First-principles data

gas-phase dissociation CoCp(CO)(thf) → CoCp(thf) + CO, thf: tetrahydrofuran / PBE0-D3(BJ)//ωB97X-D3(BJ) (remark: not checked against measurements; a ground state's spin is unsure) / bond dissociation energy at 0 K: 1.49 eV
gas-phase dissociation MgPh2 → MgPh + Ph / PBE0-D3(BJ)//ωB97X-D3(BJ) (remark: not checked against measurements) / bond dissociation energy at 0 K: 2.87 eV
the gas-phase dissociation SbCl2(OiPr) → SbCl(OiPr) + Cl / CCSD(T)//ωB97X-D3(BJ) (remark: not checked against measurements) / bond dissociation energy at 0 K: 3.57 eV
gas-phase dissociation AsMe2(OSiMe3) → AsMe2 + OSiMe3 / B2GP-PLYP-D3(BJ)//ωB97X-D3(BJ) (remark: not checked against measurements) / bond dissociation energy at 0 K: 3.83 eV
gas-phase dissociation As(NHMe)3 → As(NHMe)2 + NHMe / B2GP-PLYP-D3(BJ)//ωB97X-D3(BJ) (remark: not checked against measurements) / bond dissociation energy at 0 K: 2.74 eV
the gas-phase dissociation PMe2(SiMe3) → PMe2 + SiMe3 / B2GP-PLYP-D3(BJ)//ωB97X-D3(BJ) (remark: not checked against measurements) / bond dissociation energy at 0 K: 3.03 eV
gas-phase dissociation SeMe(NHtBu) → Se(NHtBu) + CH3 / ωB97M-V//ωB97X-D3(BJ) (remark: not checked against measurements) / bond dissociation energy at 0 K: 2.26 eV
gas-phase dissociation CoCp(CO)(SMe2) → CoCp(SMe2) + CO / ωB97M-V//ωB97X-D3(BJ) (remark: not checked against measurements; a ground state's spin is unsure) / bond dissociation energy at 0 K: 0.99 eV